DFT results

TaZrWMo (F-43m, #216); r²SCAN; c44: 43.13 GPa; Voigt-Reuss-Hill Poisson ratio ν_VRH: 0.383; longitudinal wave speed cL in a polycrystal: 4.576 km/s; transverse acoustic velocity vT in polycrystalline form: 1.992 km/s; θD from the mean sound velocity: 257.5 K
ordered In0.4Al0.6As (R3m, #160); PET-OMat-S (machine-learned potential); c44: 28.65 GPa; Voigt-Reuss-Hill Poisson ratio ν_VRH: 0.266; Vickers hardness (empirical model): 4.862 GPa; longitudinal wave speed cL in a polycrystal: 4.788 km/s; transverse acoustic velocity vT in polycrystalline form: 2.705 km/s; θD from the mean sound velocity: 302.9 K
SrPt2SiAl (I-4m2, #119); MACE-MPA-0 (machine-learned potential); c44: 41.62 GPa; Voigt-Reuss-Hill Poisson ratio ν_VRH: 0.356; longitudinal wave speed cL in a polycrystal: 3.695 km/s; transverse acoustic velocity vT in polycrystalline form: 1.748 km/s; θD from the mean sound velocity: 217.1 K
Pd2Cu3In3 (P-62m, #189); PET-OMat-S (machine-learned potential) (remark: doubtful: it relaxed to a cell whose proportions differ from the given one's by over 8%); c44: 41.15 GPa; Voigt-Reuss-Hill Poisson ratio ν_VRH: 0.397; longitudinal wave speed cL in a polycrystal: 3.748 km/s; transverse acoustic velocity vT in polycrystalline form: 1.549 km/s; θD from the mean sound velocity: 201.7 K
SrZnSi2N4 (I-4); PET-OMAD-S+D3(BJ) (machine-learned potential); c44: 92.86 GPa; Voigt-Reuss-Hill Poisson ratio ν_VRH: 0.314; longitudinal wave speed cL in a polycrystal: 6.971 km/s; transverse acoustic velocity vT in polycrystalline form: 3.628 km/s; θD from the mean sound velocity: 536.9 K
ordered Hg0.25Zn0.75S0.625Se0.375 (P3m1, #156); PBEsol; c44: 20.06 GPa; Voigt-Reuss-Hill Poisson ratio ν_VRH: 0.337; longitudinal wave speed cL in a polycrystal: 4.196 km/s; transverse acoustic velocity vT in polycrystalline form: 2.083 km/s; θD from the mean sound velocity: 249.2 K
AgIn2AsTe2 (I-4m2, #119); PET-MAD-S 1.6 (machine-learned potential); c44: 21.57 GPa; Voigt-Reuss-Hill Poisson ratio ν_VRH: 0.344; longitudinal wave speed cL in a polycrystal: 3.396 km/s; transverse acoustic velocity vT in polycrystalline form: 1.654 km/s; θD from the mean sound velocity: 174.3 K
BaCa2Zn (P4/mmm, #123); MACE-MPA-0 (machine-learned potential); c44: 11.59 GPa; Voigt-Reuss-Hill Poisson ratio ν_VRH: 0.251; longitudinal wave speed cL in a polycrystal: 3.302 km/s; transverse acoustic velocity vT in polycrystalline form: 1.905 km/s; θD from the mean sound velocity: 188.2 K
Ge7STe6 (R-3m, #166); PBEsol; c44: 67.05 GPa; Voigt-Reuss-Hill Poisson ratio ν_VRH: 0.194; longitudinal wave speed cL in a polycrystal: 4.302 km/s; transverse acoustic velocity vT in polycrystalline form: 2.651 km/s; θD from the mean sound velocity: 299.1 K
ordered Cs0.5RbNa1.5Bi (R-3m, #166); PBEsol; c44: 6.63 GPa; Voigt-Reuss-Hill Poisson ratio ν_VRH: 0.274; longitudinal wave speed cL in a polycrystal: 2.174 km/s; transverse acoustic velocity vT in polycrystalline form: 1.212 km/s; θD from the mean sound velocity: 114.0 K
Nb4B2SnSe (P-6m2, #187); MACE-MPA-0 (machine-learned potential); c44: 84.51 GPa; Voigt-Reuss-Hill Poisson ratio ν_VRH: 0.263; longitudinal wave speed cL in a polycrystal: 5.671 km/s; transverse acoustic velocity vT in polycrystalline form: 3.217 km/s; θD from the mean sound velocity: 425.1 K
AuRhCuZn (F-43m, #216); PBEsol; c44: 104.3 GPa; orientationally averaged unscreened plasma frequency: 5.347 eV; orientationally averaged ρλ figure of merit: 14.60 10⁻¹⁶ Ω m²; Voigt-Reuss-Hill Poisson ratio ν_VRH: 0.364
HfMo2VC4 (P4/mmm, #123); PET-MAD-S 1.6 (machine-learned potential); c44: 89.30 GPa; Voigt-Reuss-Hill Poisson ratio ν_VRH: 0.313; longitudinal wave speed cL in a polycrystal: 6.922 km/s; transverse acoustic velocity vT in polycrystalline form: 3.613 km/s; θD from the mean sound velocity: 550.1 K
AgNi2In (P6_3/mmc, #194); PBEsol; c44: 27.85 GPa; Voigt-Reuss-Hill Poisson ratio ν_VRH: 0.389; longitudinal wave speed cL in a polycrystal: 4.385 km/s; transverse acoustic velocity vT in polycrystalline form: 1.869 km/s; θD from the mean sound velocity: 256.0 K
ordered Hg0.2Mg0.8S0.4Te0.6 (R3m, #160); MACE-MPA-0 (machine-learned potential); c44: 12.94 GPa; Voigt-Reuss-Hill Poisson ratio ν_VRH: 0.342; longitudinal wave speed cL in a polycrystal: 3.870 km/s; transverse acoustic velocity vT in polycrystalline form: 1.897 km/s; θD from the mean sound velocity: 203.1 K
LuNiAs (P63/mmc); r²SCAN; c44: 53.66 GPa; Voigt-Reuss-Hill Poisson ratio ν_VRH: 0.306; longitudinal wave speed cL in a polycrystal: 4.446 km/s; transverse acoustic velocity vT in polycrystalline form: 2.352 km/s; θD from the mean sound velocity: 303.6 K
ordered In0.25Ga0.5Al0.25Sb (P-42m, #111); PBEsol; c44: 32.86 GPa; Voigt-Reuss-Hill Poisson ratio ν_VRH: 0.274; Vickers hardness (empirical model): 3.918 GPa; longitudinal wave speed cL in a polycrystal: 3.965 km/s; transverse acoustic velocity vT in polycrystalline form: 2.214 km/s; θD from the mean sound velocity: 235.8 K
YTi3Al8 (R3m, #160); MACE-MPA-0 (machine-learned potential); c44: 72.53 GPa; Voigt-Reuss-Hill Poisson ratio ν_VRH: 0.247; longitudinal wave speed cL in a polycrystal: 7.666 km/s; transverse acoustic velocity vT in polycrystalline form: 4.445 km/s; θD from the mean sound velocity: 570.0 K
Ba2SbCl (R-3m); PET-OMAD-S (machine-learned potential); c44: 16.31 GPa; Voigt-Reuss-Hill Poisson ratio ν_VRH: 0.264; longitudinal wave speed cL in a polycrystal: 2.938 km/s; transverse acoustic velocity vT in polycrystalline form: 1.664 km/s; θD from the mean sound velocity: 163.0 K
Ca2MgNSb (P4/mmm, #123); PET-OMat-S (machine-learned potential); c44: 60.13 GPa; Voigt-Reuss-Hill Poisson ratio ν_VRH: 0.185; longitudinal wave speed cL in a polycrystal: 5.694 km/s; transverse acoustic velocity vT in polycrystalline form: 3.538 km/s; θD from the mean sound velocity: 420.7 K
Al2SiS (I-42d, #122); PET-MAD-S 1.6 (machine-learned potential); c44: 43.52 GPa; Voigt-Reuss-Hill Poisson ratio ν_VRH: 0.294; longitudinal wave speed cL in a polycrystal: 7.297 km/s; transverse acoustic velocity vT in polycrystalline form: 3.944 km/s; θD from the mean sound velocity: 470.7 K
NbCo4Al5 (P4/mmm, #123); MACE-MPA-0 (machine-learned potential); c44: 137.4 GPa; Voigt-Reuss-Hill Poisson ratio ν_VRH: 0.267; longitudinal wave speed cL in a polycrystal: 7.269 km/s; transverse acoustic velocity vT in polycrystalline form: 4.097 km/s; θD from the mean sound velocity: 583.8 K
Co2FeZn (P4/mmm, #123); PET-OMat-S (machine-learned potential); c44: 126.2 GPa; Voigt-Reuss-Hill Poisson ratio ν_VRH: 0.321; longitudinal wave speed cL in a polycrystal: 5.356 km/s; transverse acoustic velocity vT in polycrystalline form: 2.750 km/s; θD from the mean sound velocity: 405.1 K
MgPd2Ga (P4/mmm); SevenNet-0 (machine-learned potential); c44: 43.10 GPa; Voigt-Reuss-Hill Poisson ratio ν_VRH: 0.409